DFT results

With HSE06 ΔSCF, we obtain for an N atom (bonded to 1 H at 1.01 Å and 2 Si at 1.69 to 1.70 Å; 4.4 Å into the amorphous Si3N4 from the interface) in a stack of Si3N4 layer on the (001) surface of silicon (remark: atoms' shifts narrowly missed their lab check; one small model of the interface) a N 1s BE shift (reference: mean peak position inside the amorphous Si3N4 film) of 0.20 eV.
With r2SCAN+rVV10, we obtain for bare GaAs(110) (remark: a thin slab's edges, which may be those of its other face) a VBM energy with respect to the vacuum level of -5.18 eV and an E_CBM (vs. vacuum) of -4.17 eV.
Calculations on the reaction CHCHCHCHC* → CCHCHCHC* + H* on Ir(211) with harmonic transition-state theory on RPBE//rev-vdW-DF2 yield a decadic logarithm of the forward rate coefficient in s⁻¹ at 200 °C of 10.7, a decadic logarithm of the forward rate coefficient in s⁻¹ at 300 °C of 11.3, a decadic logarithm of the forward rate coefficient in s⁻¹ at 400 °C of 11.7 and a common logarithm of the rate constant of the back reaction in s⁻¹ per site, at 300 °C and unit coverages of 9.3.
Calculations on *CHCHC → *CCHC + *H on Rh(111) predosed with carbon to 4.0 atoms nm⁻² (1.01 nm² cell) with rev-vdW-DF2 (remark: not checked against measurements; the layer rearranges into a higher form than its reference, and a lower one may exist) yield a reaction energy relative to isolated adsorbed species, without coadsorbate interactions of 0.29 eV.
With RPBE//rev-vdW-DF2, we obtain for SiH* on Ru(10-15) (remark: the same calculation in rev-vdW-DF2 missed its lab check) a formation energy relative to SiH4(g) and H2(g) of -2.06 eV.
Calculations on the reaction Si-H + CH3OH → Si-OCH3 + H2 of one molecule with one Si-H bond in amorphous SiN:H network in which H makes up 20% of the atoms (Si44N62H26 cell) (at one 1.48 Å bond picked for a low transition state, with the attacked Si bonded to 1 H and 3 N, and the leaving H to 1 Si) with PBE0-D3(BJ) on r2SCAN+rVV10 geometries (remark: not checked against measurements; the glass is a bond-switching model) yield a relative energy ΔE of the reactant complex (free gas + empty glass = 0) of -0.84 eV.
With PBE0-D3(BJ)//ωB97X-D3(BJ), we obtain for gaseous Zr(NMe2)⁺ (triplet, rearranged, cation of: (dimethylamido)zirconium) (remark: the singlet is spin-contaminated, so the true gap is probably about twice this) an E(singlet) − E(triplet) of 0.23 eV.
With transition-state theory on HSE06-D3(BJ)//r2SCAN+rVV10, we obtain for the reaction O-H* + Hf(NMe2)4 → O-Hf(NMe2)3* + HNMe2 (Hf(NMe2)4 = tetrakis(dimethylamido)hafnium) at a full inhibitor layer of acetic acid (bound by AcOH + OH* → C2H3O2* + H2O; 3.4 per nm²) on amorphous WO3 with 4.1 OH per nm² (a model of tungsten's native oxide) (1.46 nm² cell, gas at 10 Pa) (remark: not checked against measurements; from a constrained structure, not a true saddle; its electronic state is in doubt; may be too low, as electrons probably enter the slab's coarsely sampled conduction band; one patch of a glass that a learned potential made; the true top may be higher; with estimated vibrations) an Arrhenius activation energy of the reaction from the adsorbed state at 250 °C of 0.81 eV, a log10 of the first-order rate constant for reaction of the adsorbed species, in s⁻¹, at 250 °C of 5.7, a log10 of the backward rate constant (s⁻¹) at 250 °C of 5.8 and a log10 of the reaction probability per surface collision at 250 °C of -7.3.